DFT results

compound	system	theory	remark	result
gas-phase abstraction Ru(PhEt)(chd) + OH → Ru(cyclo[C(CHCH3)CHCHCHCHCH])(chd) + H2O	PhEt: ethylbenzene, chd: 1,3-cyclohexadiene	PW6B95-D3(BJ)//ωB97X-D3(BJ)	the same calculation in ωB97M-V missed its lab check on transition metals' reaction enthalpies	enthalpy of reaction at 298 K -121.7 kJ/mol
gas-phase reaction Al(iPr-amd)Cl2 → Al(CH3)Cl2 + CH3CH(CH3)NCNCH(CH3)CH3	iPr-amd: N,N'-diisopropylacetamidinate	RPBE//PBE0-D3(BJ)	not checked against measurements	reaction enthalpy at 298 K 197.2 kJ/mol
gas-phase reaction AsH2(OEt) → AsH2(OH) + C2H4	-	ωB97M(2)//PBE0-D3(BJ)	not checked against measurements	reaction enthalpy at 298 K 70.8 kJ/mol
addition channel of the gas-phase CrO2Cl2 + H2 reaction leading to Cr(OH)2Cl2	-	r2SCAN-D4//ωB97X-D3(BJ)	not checked against measurements	enthalpy of reaction at 298 K -160.7 kJ/mol
gas-phase reaction MnCp2 + H2O → MnCp(OH) + CpH	-	CCSD(T)//PBE0-D3(BJ)	not checked against measurements; a ground state's spin is unsure	reaction enthalpy at 298 K 37.4 kJ/mol
gas-phase reaction SiF(CH3)3 → C2H6 + SiFCH3	-	r2SCAN-D4//PBE0-D3(BJ)	not checked against measurements	reaction enthalpy at 298 K 271.8 kJ/mol
gas-phase reaction NH3 → NH2 + H	-	ωB97M(2)//PBE0-D3(BJ)	not checked against measurements	reaction enthalpy at 298 K 450.0 kJ/mol
gas-phase reaction Zn(NEtMe)2 → Zn(NHMe)(NEtMe) + C2H4	-	PBE0-D3(BJ)	not checked against measurements	reaction enthalpy at 298 K 96.9 kJ/mol; reaction entropy change at 298 K, 1 bar 174 J/(mol K)
gas-phase reaction SiHCl3 → SiCl3 + H	-	ωB97M(2)//PBE0-D3(BJ)	not checked against measurements	reaction enthalpy at 298 K 388.3 kJ/mol
gas-phase reaction AlMe2(NiPr2) → AlMe2(NHiPr) + propene	-	ωB97M(2)//PBE0-D3(BJ)	not checked against measurements	reaction enthalpy at 298 K 59.9 kJ/mol
gas-phase reaction Hf(CH3O)(MeCp)2(CH3) + C6H5OH → Hf(OC6H5)(MeCp)2(CH3) + CH3OH	second reactant: a molecular model of a phenolic hydroxyl; surface modeled: an oxidised carbon mask, or a resist	PBE0-D3(BJ)//ωB97X-D3(BJ)	not checked against measurements	enthalpy of reaction at 298 K -18.8 kJ/mol
gas-phase reaction Ru(CH2CHCHCH2)(PhEt) → Ru(PhEt) + CH2CHCHCH2	PhEt: ethylbenzene	PBE0-D3(BJ)	not checked against measurements	reaction enthalpy at 298 K 348.3 kJ/mol; ΔS at 298 K and 1 bar 212 J/(mol K)
the gas-phase reaction ZnCl(OiPr) → ZnHCl + Me2CO	-	ωB97M-V//PBE0-D3(BJ) in PySCF	not checked against measurements	reaction enthalpy at 298 K 66.7 kJ/mol
gas-phase silylation Ni(CH2CHCH2)Cp + SiH4 → Ni(SiH3)Cp + CH3CHCH2	-	ωB97M-V//ωB97X-D3(BJ)	not checked against measurements	enthalpy of reaction at 298 K 63.1 kJ/mol; reaction Gibbs free energy (T = 100 °C, p = 1 bar) 33.9 kJ/mol; reaction Gibbs free energy (T = 200 °C, p = 1 bar) 26.5 kJ/mol; reaction Gibbs free energy (T = 300 °C, p = 1 bar) 19.2 kJ/mol; reaction Gibbs free energy (T = 400 °C, p = 1 bar) 12.0 kJ/mol
gas-phase ligand exchange between ZrCl4 and Al(C2H5)3 to form Zr(C2H5)Cl3 and Al(C2H5)2Cl	-	PBE0-D3(BJ)//ωB97X-D3(BJ)	not checked against measurements	enthalpy of reaction at 298 K 6.1 kJ/mol
gas-phase ligand exchange between RuCl2(CO)3 and Si2H6 to form RuHCl(CO)3 and SiH3SiH2Cl	-	ωB97M-V//ωB97X-D3(BJ)	not checked against measurements	enthalpy of reaction at 298 K -76.4 kJ/mol; reaction Gibbs free energy (T = 100 °C, p = 1 bar) -84.3 kJ/mol; reaction Gibbs free energy (T = 200 °C, p = 1 bar) -86.3 kJ/mol; reaction Gibbs free energy (T = 300 °C, p = 1 bar) -88.2 kJ/mol; reaction Gibbs free energy (T = 400 °C, p = 1 bar) -90.1 kJ/mol